{"compound": "In7Ag12Ba2", "space_group": "P-6", "method": "DFT-r2SCAN", "per-atom electron population of the occupied Ba(5p) states": 6.0, "barium 5p band centre (filled states only, Fermi level at zero) [eV]": -13.99, "per-atom electron population of the occupied Ag(4d) states": 9.8, "silver 4d band centre (filled states only, Fermi level at zero) [eV]": -5.08, "per-atom electron population of the occupied In(5s) states": 1.4, "indium 5s band centre (filled states only, Fermi level at zero) [eV]": -5.60}
{"compound": "HfScCa2O6", "space_group": "P2_1/c", "method": "DFT-r2SCAN", "modulus of the O atomic spin moment with SO coupling [μB]": 0.17, "total spin magnetization with SOC [μB per formula unit]": 0.99}
{"compound": "In2Au5Ag", "space_group": "Pbam", "method": "DFT-r2SCAN", "E_f [eV atom⁻¹]": -0.13}
{"compound": "half-Heusler BiNiZr", "method": "DFT-r2SCAN", "cell volume per atom [Å^3/atom]": 20.2}
{"compound": "Zn9Pt2Sc3", "space_group": "Immm", "method": "DFT-r2SCAN", "Bader partial charge averaged over Sc sites [e]": 1.59, "Bader partial charge averaged over Pt sites [e]": -1.36, "Bader partial charge averaged over Zn sites [e]": -0.23}
{"compound": "RbCs2P2", "space_group": "C2/c", "method": "r2SCAN+rVV10", "μ_Cs [μB]": 0.03, "μ_P [μB]": 0.15}
{"compound": "CdIBr", "space_group": "P3m1", "method": "DFT-HSE06", "calculated direct gap Eg^dir [eV]": 3.23, "calculated E_gap with SO coupling [eV]": 2.81, "calculated lowest direct energy gap with spin–orbit effects [eV]": 2.85}
{"compound": "PtNb6Ti", "space_group": "Amm2", "method": "DFT-r2SCAN", "cell volume per atom [Å^3/atom]": 17.3}
{"compound": "CsBaO4", "space_group": "I4_1/amd", "method": "DFT-r2SCAN", "cell volume per atom [Å^3/atom]": 20.2}
{"compound": "C3H7NO2S", "space_group": "P2_12_12_1", "method": "r2SCAN+rVV10", "mean C Bader volume [Å^3]": 6.7, "mean H Bader volume [Å^3]": 4.5, "mean O Bader volume [Å^3]": 17.6, "mean N Bader volume [Å^3]": 12.7, "mean S Bader volume [Å^3]": 27.0}
{"compound": "ordered Sr0.5Ca0.5As", "space_group": "P-62m", "method": "r2SCAN+rVV10", "mean Sr Bader volume [Å^3]": 20.4, "mean Ca Bader volume [Å^3]": 15.2, "mean As Bader volume [Å^3]": 38.8}
{"compound": "La4Sb3S", "space_group": "P2/c", "method": "r2SCAN+rVV10", "E_f [eV atom⁻¹]": -1.73}
{"compound": "CuPO4", "space_group": "C2/c", "method": "DFT-r2SCAN", "electric field gradient (EFG) Vzz at copper nuclei [×10²¹ V/m²]": -16.1, "copper electric field gradient (EFG) asymmetry parameter": 0.09, "Cu quadrupolar coupling magnitude [MHz]": 85.9, "max. NQR freq. (Cu) [MHz]": 43.0, "electric field gradient (EFG) Vzz at phosphorus nuclei [×10²¹ V/m²]": 0.63, "phosphorus electric field gradient (EFG) asymmetry parameter": 0.95}
{"compound": "PuBaF6", "space_group": "R-3m", "method": "r2SCAN+U", "E_f [eV atom⁻¹]": -3.94}
{"compound": "TbNaSi2O6", "space_group": "P2_1/c", "method": "DFT-r2SCAN", "hole mass 18° off [10−1] [m_0]": 4.0, "hole mass 2° off [101] [m_0]": 6.2, "mh* along b [m_0]": 17}
{"compound": "Bi4Ca2Ba3", "space_group": "C2/m", "method": "DFT-HSE06", "calculated energy gap [eV]": 0.00}
{"compound": "GaNaGe2O6 pyroxene", "method": "DFT-r2SCAN", "energy above the hull (EAH) [meV/atom]": 0.0, "cohesive energy [eV atom⁻¹]": 4.82, "volumetric mass density [g cm⁻³]": 4.87}
{"compound": "FrCu2F6", "space_group": "I41/amd", "method": "DFT-r2SCAN", "mean Fr Bader volume [Å^3]": 39.2, "mean Cu Bader volume [Å^3]": 7.6, "mean F Bader volume [Å^3]": 13.4}
{"compound": "Rh3Ni2O8", "space_group": "C2/m", "method": "r2SCAN+U", "largest spin magnetic moment in an atom-centered sphere [μB]": 1.63}
{"compound": "Ga5Ni2La", "space_group": "Immm", "method": "DFT-r2SCAN", "E_f [eV atom⁻¹]": -0.57}
{"compound": "AlCu", "space_group": "Cm", "method": "DFT-r2SCAN", "D(EF) [per eV per atom]": 0.23}
{"compound": "Na2HfCl6", "space_group": "R-3", "method": "r2SCAN+rVV10", "splitting of the top two valence bands [eV]": 0.15}
{"compound": "MgFeVP4O14", "space_group": "P1", "method": "r2SCAN+U", "energy above the hull (EAH) [meV/atom]": 27, "volumetric mass density [g cm⁻³]": 3.06}
{"compound": "Cr4FeCuSe4S4", "space_group": "F-43m", "method": "DFT-r2SCAN", "effective valence band density of states (300 K) [cm^-3]": 2.1e+19, "energy separation to the next valence band of the same spin [eV]": 0.00, "energy distance to the opposite-spin VBM [eV]": 0.41}